Calculated properties

We ran transition-state theory on ωB97M-V//r2SCAN+rVV10 on the reaction O-[C3H9Si]* + Ru(EtCp)2 → O-Ru(EtCp)* + [C3H9Si]EtCp (Ru(EtCp)2 = bis(ethylcyclopentadienyl)ruthenium) at a full inhibitor layer of (diethylamino)trimethylsilane (bound by SiMe3(NEt2) + H* → SiC3H9* + C4H11N; 0.7 per nm²) on methyl-functionalized amorphous SiO2 (model of SiOCH) with 2.8 Si-CH3/nm² and 1.4 OH/nm² (10 Pa gas pressure, 1.45 nm² cell) (remark: not checked against measurements; from a constrained structure, not a true saddle; one patch of a glass that a learned potential made; the slab may have a lower form; with estimated vibrations) and found that its log10(k/s⁻¹) from the adsorbed state at 250 °C is -29.7.